Computed values

## amorphous indium gallium zinc oxide with an atomic ratio of In:Ga:Zn = 3:1:1, O atom (neighbours Ga at 1.89 Å (which has 4 O), Zn at 1.97 Å (3 O), Zn at 2.09 Å (5 O), In at 2.16 Å (5 O); 2.58 Å from the defect) at an O vacancy (charge +2; the missing O was bonded to 2 In and 2 Zn; nearest metals In at 2.2 Å, In at 2.3 Å, Zn at 2.4 Å, Zn at 2.8 Å and Zn at 3.0 Å)
LAK with a full core hole on r2SCAN geometries results
remark: such values missed their lab check; a learned potential made the glass
shift of the onset of the O K-edge absorption (relative to the same atom without the defect): -0.26 eV
shift of the centroid of the O K-edge absorption (relative to the same atom without the defect): -0.10 eV

## Ti8C5 in R-3m, at the r2SCAN equilibrium geometry
r²SCAN results
mean Fermi velocity: 2.71 ×10⁵ m/s

## gaseous CFI2, name: fluorodiiodomethyl radical
ωB97M-V//ωB97X-D3(BJ) results
I 5p share of the extra electron's orbital in the relaxed anion: 44 %
C 2p share of the extra electron's orbital in the relaxed anion: 29 %
C 2s share of the extra electron's orbital in the relaxed anion: 18 %
F 2p share of the extra electron's orbital in the relaxed anion: 6 %
root-mean-square radius of the extra electron's orbital in the relaxed anion: 2.1 Å

## cleavage of hydrogen from surface-bound CH3NH, with CH3N and H both staying adsorbed, on NiSi2(111) terminated by silicon
r2SCAN+rVV10//rev-vdW-DF2 results
remark: the same calculation in rev-vdW-DF2 missed its lab check
activation barrier from the adsorbed reactant: 1.78 eV